Computed values

α-trisilicon tetranitride in P31c, Y on the Si site, on the 6c site with 4 N neighbours at a mean 1.74 Å / G₀W₀@r²SCAN + r²SCAN relaxation energies (remark: less sure for a partly filled d or f shell; the host's gap may be too narrow; not converged with the cell's size; not checked against measurements) / transition level ε(-/0) measured from the VBM: 1.56 eV
MoOF<sub>5</sub>⁻ (aq), octahedral, singlet / B3LYP-D4/C-PCM with 12 explicit outer waters / average Mo–F bond length: 1.917 Å / mean bond length ⟨Mo–O<sub>oxo</sub>⟩: 1.672 Å / number of hydrogen bonds donated to outer-sphere water molecules: 0.00 / number of HOH···solute hydrogen bonds from the outer waters: 3